3C-silicon carbide, H(i), 3C polytype, charge +1, Cs symmetry, local vibrational mode: the 2nd highest of 2, a bend or wag of H across its bond to C | r2SCAN | isotopic shift Δν in the harmonic approximation (³⁰Si relative to ²⁸Si at a site 1.78 Å from the H of the defect) -3.3 cm-1
monoclinic hafnium oxide [P21/c], B(Hf), charge 0, C1 symmetry, local vibrational mode: the 2nd highest of 3 | r2SCAN (remark: its lab check passed, but had no case like this) | Δω_harm (¹¹B→¹⁰B at defect B) 38.2 cm-1
c-silicon, N(Si), charge 0, C3v symmetry, local vibrational mode: the only one, 2-fold degenerate | r2SCAN | harmonic wavenumber shift Δν for ¹⁵N-for-¹⁴N substitution at the defect's nitrogen atom -17.2 cm-1